Calculated properties

According to GGA-PBE, L10 PdAu (remark: doubtful: it includes the strain energy of another functional's geometry) has a ΔE_mix vs. Fm3̄m Pd and Fm3̄m Au of -78.72 meV per atom.